Hg2Zn2Se3Te in Cm by PET-MAD-S 1.6 (machine-learned potential) -> softest optical mode frequency at q = 0 (negative if unstable) 20.68 1/cm
Ge2 Nb1 Ta1 Ti2 in P4̄m2 by PBEsol -> softest optical mode frequency at q = 0 (negative if unstable) 109.5 1/cm
Cu3 Mo1 in Pmmn, at the lattice parameters of MoNi₃ by r2SCAN -> softest optical mode frequency at q = 0 (negative if unstable) 110.1 1/cm
Cu2 Ge1 Se4 Zn1 in I4̄ by SevenNet-l3i5 (machine-learned potential) -> softest optical mode frequency at q = 0 (negative if unstable) 55.87 1/cm
Ca1 Mn1 P2 Rh1 in I4̄m2 by LDA -> softest optical mode frequency at q = 0 (negative if unstable) 192.0 1/cm
Ba1 F1 Na1 S1 in P4/nmm, +3.6% axial strain along [001] at fixed cross-section by r2SCAN -> softest optical mode frequency at q = 0 (negative if unstable) 60.90 1/cm, mean electronic dielectric constant ε_∞ 3.416, directionally averaged long-wavelength refractive index 1.848, Δn (n_e − n_o) -0.063
S1 Se1 Te2 Ti2 in P3m1 by rVV10 -> softest optical mode frequency at q = 0 (negative if unstable) 22.45 1/cm
Cs2PoI6 in I4/m by PBEsol -> softest optical mode frequency at q = 0 (negative if unstable) 11.56 1/cm, mean electronic dielectric constant ε_∞ 5.489, directionally averaged long-wavelength refractive index 2.343
In1 Pd1 Pt1 Ti1 in F4̄3m by PBEsol -> softest optical mode frequency at q = 0 (negative if unstable) 63.48 1/cm
Ga2Al2N3As in P3m1, at 20 GPa by PBEsol -> softest optical mode frequency at q = 0 (negative if unstable) -52.80 1/cm
In1 Ru2 Y3 in P4/mmm by PBEsol -> softest optical mode frequency at q = 0 (negative if unstable) 64.99 1/cm, phonon-limited in-plane resistivity ρ_ab at 300 K 10.76 μΩ cm, phonon contribution to the c-axis resistivity at 300 K 15.71 μΩ cm, λ_e-ph 0.286, mean free path of electrons at 300 K 11.78 nm
Cd1 Se2 Sn1 in P4/mmm by r2SCAN -> softest optical mode frequency at q = 0 (negative if unstable) 37.77 1/cm